Simulation summary

Within r2SCAN+rVV10, the reaction O-Hf(C5H5)(NMe2)2* + HCOOH → O-Hf(C5H5)(NMe2)(O2CH)* + HNMe2 (co-reactant's ligand exchange; following O-H* + HfCp(NMe2)3 → O-Hf(C5H5)(NMe2)2* + HNMe2; the grafted Hf is bonded to one O of the surface) on α-cristobalite SiO<sub>2</sub>(101) with single silanols (one OH per surface Si) at 4.9 per nm² (1.63 nm² cell) is found to have a zero-point correction to the activation barrier (from the adsorbed state) of -0.03 eV, a zero-point correction to the transition-state energy (relative to the separated reactants) of 0.01 eV, a zero-point correction to the adsorption energy before reaction of 0.03 eV and a zero-point correction to the reaction energy (from the separated reactants to the separated products) of 0.00 eV.
Within ωB97M-V/C-PCM//B3LYP-D4, the aqueous oxidation of the Si-Si bond of Si(OH)F2-SiH3 (a cluster model of silicon) by HO2⁻ (3 further explicit waters, etchant at 1 mol/L, multistep oxidation) (remark: this method missed its lab check; the change with temperature is unreliable) is found to have a log10 of the Eyring rate per bond in s⁻¹ (80 °C, 1 mol/L of etchant) of 7.7.
NaCl-type Al<sub>0.67</sub>Sc<sub>0.33</sub>N with Gd substituting 2.08% of the cations (stress-free, one quasi-random Al31Sc16GdN48 cell) was studied in DFT-LDA (remark: not checked against measurements), where its lattice constant a equals 4.202 Å.
Within CCSD(T)//ωB97X-D3(BJ), the dissociative attachment process e + NbOCl → Cl + NbO⁻ in the gas phase (remark: not checked against measurements; some of this molecule's thresholds have a large triples correction) is found to have a thermochemical threshold energy at 0 K of 3.18 eV.
the cleavage of the Si–Si bond in the Si cluster model Si(SiH<sub>3</sub>)(OH)<sub>2</sub>-SiH<sub>3</sub> by aqueous OH⁻ (3 further explicit waters, etchant at 1 mol/L, associative path) was studied in ωB97M-V/C-PCM//B3LYP-D4 (remark: this method missed its lab check; the change with temperature is unreliable), where its log10 of the Eyring rate per bond in s⁻¹ (80 °C, 1 mol/L of etchant) equals 6.1.
Within rev-vdW-DF2//r2SCAN+rVV10, RuO4 adsorbed on a full inhibitor layer of 3-hexyne (bound by hexyne → C6H9* + ½ H2; 3.2 per nm²) on clean (0001) facet of Ru (1.57 nm² cell) (remark: not checked against measurements; the adsorbed precursor is ionized, so this holds only at about one per cell) is found to have a molecular adsorption energy (negative if bound) of -0.90 eV.
polar orthorhombic (Pca21) ZrO2 ((111) film at +2% biaxial strain) was studied in r2SCAN+rVV10, where its volume per cation site equals 34.68 Å³, its mean polar displacement of the anions from their fluorite sites equals 0.264 Å and its mean in-plane stress (positive if tensile) equals 6.3 GPa.
An O atom (bonded to 1 In, 1 Ga and 1 Zn; 2.83 Å from the defect) at an O vacancy holding one H (charge -1; as H on metal; the missing O was bonded to 1 Ga and 2 Zn; nearest metals Ga at 1.8 Å, Zn at 2.0 Å, Zn at 2.7 Å, Ga at 3.0 Å and Ga at 3.3 Å) in non-crystalline InGaZnO<sub>4</sub> formed by cooling at 3 kelvin per picosecond was studied in HSE06 on r2SCAN geometries (remark: such values missed their lab check; a learned potential made the glass; metals trap two of the electrons, and in HSE06 such forms are almost never as stable as charge +1; includes a lasting rearrangement of the glass), where its quadrupole coupling C_Q of ¹⁷O equals 4.87 MHz.
The reaction GaMe3 → GaMe2* + Me* (GaMe3 = trimethylgallium) at a full inhibitor layer of aniline (bound by aniline → C6H6N* + ½ H2; 2.6 per nm²), less one molecule per cell, on bare Mo(110) (1.54 nm² cell) was studied in rev-vdW-DF2//r2SCAN+rVV10 (remark: not checked against measurements), where its reaction energy (from the separated reactants to the adsorbed products) equals -2.11 eV.
the gas-phase reaction Ni(acac)2 + HF → NiF(acac) + Hacac (acac: acetylacetonato) was studied in ωB97M-V//PBE0-D3(BJ) (remark: not checked against measurements; the saddle lies below the separated products; unsure, as CCSD(T) disagrees; spin-contaminated; a ground state's spin is unsure; the products need a change of spin; the barrier from the reactants' complex may be much higher), where its activation enthalpy at 298 K (one step, from separated reactants) equals 32.4 kJ/mol, its Gibbs energy of activation at 298 K and 1 bar (one step, from separated reactants) equals 70 kJ/mol, its Gibbs energy of activation at 500 K and 1 bar (one step, from separated reactants) equals 97 kJ/mol and its Gibbs energy of activation at 700 K and 1 bar (one step, from separated reactants) equals 124 kJ/mol.
Within GGA-PBEsol, V,N-codoped polar orthorhombic HfO<sub>2</sub> (Pca2₁) with V on 3.12% of cation sites and N on 1.56% of anion sites (stress-free, one quasi-random Hf31VO63N cell, single domain, axis 1 the long one and 3 along the polarization as counted from fluorite) (remark: not checked against measurements) is found to have an elastic constant C11 of 334 GPa, an elastic constant C22 of 376 GPa, an elastic constant C33 of 375 GPa, an elastic constant C23 of 116 GPa, an elastic constant C13 of 92 GPa and an elastic constant C12 of 120 GPa.
Within HISS + one-dimensional multiphonon theory with HSE06 coupling, interstitial Ni next to a substitutional S dopant (Ni<sub>i</sub>–S<sub>Si</sub>) in diamond cubic Si in Fd-3m, No. 227 (net spin 0 μB at charge 0 and 1 μB at charge -1, in a metastable form at charge 0) (remark: it has rearranged away from the named sites; other routes probably dominate; such values missed their lab check badly, and real capture can be far faster) is found to have a direct multiphonon capture cross-section at 300 K (electron capture at charge 0) of 2e-19 cm².
Within GGA-PBEsol, D022 Al<sub>3</sub>V (D022 structure) (remark: not checked against measurements) is found to have an electron-phonon coupling constant λ of 0.0874, a transport electron-phonon coupling constant λ_tr (along a) of 0.0871, a transport electron-phonon coupling constant λ_tr (along c) of 0.103 and a logarithmic average phonon energy ω_log of 33.7 meV.
The etch step NF3(g) → F (on 1 Mg) + NF2 (on 3 Mg and 1 O) (NF3 breaking its N-F bond) on bare MgO(100) slab (1.41 nm² cell) was studied in rev-vdW-DF2//r2SCAN+rVV10 (remark: not checked against measurements), where its adsorption energy before reaction (negative if bound) equals -0.23 eV and its reaction energy (from the separated reactants to the product) equals -0.73 eV.
An Au-on-Hf substitution (Au<sub>Hf</sub>) in monoclinic HfO<sub>2</sub> in P2<sub>1</sub>/c, No. 14 was studied in HSE (remark: spin-orbit coupling matters here, and is left out; less sure for a partly filled d or f shell; a charge may not be stable; the host's gap may be too narrow), where its transition level above valence band (-1/-2) equals 3.37 eV, its transition level below conduction band (-1/-2) equals 2.31 eV, its transition level above valence band (-2/-3) equals 3.61 eV and its transition level below conduction band (-2/-3) equals 2.07 eV.
thermal ALD of NiSi on Ni/Si-terminated NiSi(111) from NiCp2, then Si3H8 (doses: 10 Pa for 2 s then 100 Pa for 10 s, with 5 s purges) was studied in a mean-field microkinetic model on rev-vdW-DF2 (worse than guessing on published processes) (remark: this model missed its lab check; the model has no sink for the precursor's carbon, so any that stays limits growth; no growth of NiSi, with solid SiC favoured; that may be false, as this functional puts deposition too far uphill; not yet steady), where its net Ni growth per cycle (100 °C) equals 0.00 atoms/nm² and its net Si growth per cycle (100 °C) equals 0.0096 atoms/nm².
An H atom (neighbours Zn at 1.74 Å (which has 4 O), Zn at 1.76 Å (4 O); nearest O at 2.41 and 2.43 Å) with the most spin in its sphere at interstitial H (charge 0; as H on metal; nearest metals Zn at 1.7 Å, Zn at 1.8 Å, Zn at 2.5 Å, Zn at 2.8 Å and Zn at 2.8 Å) in amorphous In-Zn mixed oxide with a molar In-to-Zn ratio of 1:3 was studied in r²SCAN (remark: a learned potential made the glass; the structure isn't a minimum in HSE06; this form is never the stable one in HSE06), where its net s spin on the atom (in its PAW sphere) equals 0.175 electrons.
CH<sub>3</sub>C(CH<sub>2</sub>)N(ads) → CH<sub>2</sub>C(CH<sub>2</sub>)N(ads) + H(ads) on Si-terminated TaSi<sub>2</sub>(10-12) was studied in rev-vdW-DF2 (remark: the surface itself rearranges), where its C-H distance in the transition state (breaking bond) equals 1.57 Å, its magnitude of the transition state's imaginary frequency (rigid slab) equals 844 cm-1, its net Bader charge on the adsorbate in the transition state equals -2.07 e and its zero-point correction to the forward barrier equals -0.14 eV.
Within LAK on r2SCAN geometries, an In atom (bonded to 6 O; 3.91 Å from the defect) at an O vacancy (charge 0; the missing O was bonded to 2 In and 2 Ga; nearest metals Ga at 1.8 Å, In at 1.9 Å, Ga at 2.2 Å, In at 2.7 Å and Ga at 3.3 Å) in amorphous In-Ga mixed oxide with a molar In-to-Ga ratio of 3:1 (remark: such values missed their lab check, which had only other elements; a learned potential made the glass; it may ionize in a larger cell) is found to have a quadrupole coupling C_Q of ¹¹⁵In of 318 MHz.
Within r2SCAN ΔSCF on r2SCAN+rVV10 geometries, an F atom (in C4F6; bonded to C; F-C 1.35 Å; one of 2 alike) of reacted octafluorocyclobutane (split into C4F6 (on Ti) and 2 × F (on Ti)) on clean (100) surface of TiN (coverage 0.86 per nm²) (remark: its lab check passed, but had no case like this; other products may be lower; a charge-transfer final state, so the main line may lie higher) is found to have a core-level F 1s binding energy (from the Fermi level, calibrated to one measured line) of 688.87 eV.
a shorted capacitor of polar (Pca21) Hf0.5Zr0.5O2 (001) between Ta(110) electrodes (8 cation planes thick, ordered alloy, bcc Ta strained to fit the film, abrupt single-domain model, polarization counted from cubic fluorite) was studied in r2SCAN+rVV10 (remark: not checked against measurements), where its out-of-plane electric field in the film (negative if it opposes the polarization) equals 2.1 MV/cm.
C on N's site in beta-Si3N4 in P63/m (charge 0, spin 1/2, on the N site with 3 Si at a mean 1.73 Å, about C3h symmetry, nucleus: Si with 4 N at 1.73 Å, 4.32 Å from the atom with the most spin, mean of 6 alike) was studied in DD-PBE0 on HSE06 geometries (remark: the isotropic part lacks core polarization), where its isotropic ²⁹Si hyperfine coupling a equals -0.95 MHz and its axial ²⁹Si hyperfine coupling b (A∥ = a + 2b) equals -0.30 MHz.
the dissociation of gaseous Hf(OH)<sub>4</sub> into Hf(OH)<sub>3</sub> and OH was studied in PBE0-D3(BJ)//ωB97X-D3(BJ) (remark: not checked against measurements), where its bond dissociation energy at 0 K equals 5.47 eV.
gaseous RuO4⁺ (doublet, cation of: ruthenium tetroxide) was studied in ωB97X-D3(BJ), where its shortest Ru-O distance (center to ligand) equals 1.628 Å, its longest Ru-O distance (center to ligand) equals 1.733 Å, its smallest O-Ru-O angle equals 99 degrees and its largest O-Ru-O angle equals 112 degrees.